Computed values

Q: What does DFT (r2SCAN) give for VCuAl2 (P4/mmm)?
A: The bulk modulus is 138 GPa.

Q: What does DFT (r2SCAN) give for Zr3Fe8Al (R3m)?
A: The bulk modulus is 141 GPa.

Q: What does r2SCAN+U+rVV10 give for MoBr2Cl (Pmmn)?
A: The bulk modulus is 14 GPa.

Q: What does DFT (r2SCAN) give for Sm3WO6(BO3) (P63)?
A: The bulk modulus is 139 GPa.

Q: What does r2SCAN+rVV10 give for RhPdB (Fdd2)?
A: The bulk modulus is 245 GPa.

Q: What does DFT (r2SCAN) give for Ruddlesden-Popper Ba3Zr2S7 (I4/mmm)?
A: The bulk modulus is 65 GPa.

Q: What does DFT (r2SCAN) give for Nb3SiC (Cmcm)?
A: The bulk modulus is 231 GPa.

Task: estimate the DFT (r2SCAN) result for Ni3In2O8 (C2/m).
Answer: bulk modulus 182 GPa

Task: estimate the r2SCAN+rVV10 result for Ba3Sn2 (P4/mbm).
Answer: bulk modulus 25 GPa

Task: estimate the DFT (PBEsol) result for Ta3Ge2 (P4/mbm).
Answer: bulk modulus 207 GPa

Q: What does DFT (PBEsol) give for inverse perovskite Sc3InN?
A: The bulk modulus is 115 GPa.

Q: What does DFT (r2SCAN) give for CsEr6CI12 (R-3)?
A: The bulk modulus is 17 GPa.

Q: What does DFT (r2SCAN) give for Ag2CdSiS4 (Pc)?
A: The bulk modulus is 60 GPa.

Q: What does DFT (r2SCAN) give for Cu2SnTeSe2 (Imm2)?
A: The bulk modulus is 58 GPa.

Task: estimate the DFT (PBEsol) result for La3Ni2Si2N3 (I4/mmm).
Answer: bulk modulus 148 GPa

Task: estimate the DFT (r2SCAN) result for Sr6Mg23 (Fm-3m).
Answer: bulk modulus 30 GPa

Q: What does DFT (r2SCAN) give for Sr4Zn3Ga (Pmm2)?
A: The bulk modulus is 28 GPa.

Q: What does DFT (r2SCAN) give for Ti3SnN (Cmcm)?
A: The bulk modulus is 147 GPa.

Task: estimate the DFT (r2SCAN) result for YHf5N4 (C2/m).
Answer: bulk modulus 197 GPa

Task: estimate the DFT (r2SCAN) result for Ba3Lu2O7 (I4/mmm).
Answer: bulk modulus 102 GPa

Q: What does DFT (r2SCAN) give for K8Li31Al8O32 (P1)?
A: The bulk modulus is 64 GPa.

Task: estimate the r2SCAN+U result for Ba7W16O48Te (P1).
Answer: bulk modulus 91 GPa

Task: estimate the DFT (r2SCAN) result for TaPt2Cu (Pmmn).
Answer: bulk modulus 255 GPa

Q: What does DFT (r2SCAN) give for UMn (Fd-3m)?
A: The bulk modulus is 97 GPa.